Crystal & Symmetry & System & Method & Reciprocal of the direction-averaged inverse hole effective mass [m₀] & Median optical excitation energy [eV] & E$_{strained}$ − E$_{unstrained}$ [meV/atom] & Direction-averaged in-plane stress σ$_{ip}$ (positive for tension) [GPa] \\
\hline
SrAsH & R3m, no. 160 & +1.5% (0001) biaxial strain, out-of-plane dimension fixed & r2SCAN+rVV10 & 0.287 & 4.538 & 2.692 & 1.346 \\